tetragonal ordered W0.5Mo0.5S3 (space group No. 123); r²SCAN (remark: doubtful: it includes the strain energy of another functional's geometry); formation energy: -0.02 eV/atom
Hg2Be3S2Se3 (space group R3m); PBEsol; formation energy: -0.48 eV/atom
trigonal BaMg2Bi2 (space group No. 164); PBEsol; formation energy: -0.64 eV/atom
TmSc (space group P-6m2); MACE-MPA-0 (machine-learned potential); formation energy: 0.03 eV/atom
In2GaAl3Sb6 (space group Cm); LDA (remark: doubtful: it includes the strain energy of another functional's geometry); formation energy: -0.10 eV/atom
cubic Si3As4 (space group No. 227); MS2; formation energy: 0.18 eV/atom
tetragonal HfCoPtSi2 (space group No. 119); MACE-MPA-0 (machine-learned potential); formation energy: -0.79 eV/atom
monoclinic TiNb2TaO8 (space group No. 6); SCAN (remark: doubtful: it includes the strain energy of another functional's geometry); formation energy: -2.90 eV/atom